compound & case & method & remark & adsorption energy for molecular (undissociated) adsorption, negative if favorable [eV] \\
\hline
clean (100)-oriented TiN surface & Mo(CO)6 adsorbed on a full inhibitor layer of hexafluoroacetylacetone (enol) (bound by Hhfac → C5HO2F6* + ½ H2; 2.8 per nm²), A = 1.78 nm² per cell & optB88-vdW//r²SCAN+rVV10 & not checked against measurements; its electronic state is in doubt & -0.54 \\
disordered RuO$_{2}$/Ru(0001) with 3.8 OH nm⁻², a stand-in for ruthenium's native oxide & bis(ethylcyclopentadienyl)ruthenium adsorbed on a full inhibitor layer of butylphosphonic acid (bound by BuPO3H2 + OH* → PC4H10O3* + H2O; 3.8 per nm²), A = 1.57 nm² per cell & optB88-vdW//r²SCAN+rVV10 & not checked against measurements; its electronic state is in doubt; one patch of a glass that a learned potential made & -1.12 \\
bare W(110) & bis(acetylacetonato)dioxomolybdenum adsorbed on a full inhibitor layer of aniline (bound by aniline → C6H6N* + ½ H2; 2.7 per nm²), 1.48 nm² cell & optB88-vdW//r²SCAN+rVV10 & not checked against measurements & -2.66 \\
clean Ru(0001) surface & HfCl4 adsorbed on a full inhibitor layer of (dimethylamino)dimethyl(octyl)silane (bound by SiMe2(nOct)(NMe2) → SiC12H28N* + ½ H2; 1.9 per nm²), less one molecule per cell,, A = 1.57 nm² per cell & optB88-vdW//r²SCAN+rVV10 & not checked against measurements; it binds more strongly between the inhibitors; the reference layer relaxed to a lower form & -0.61 \\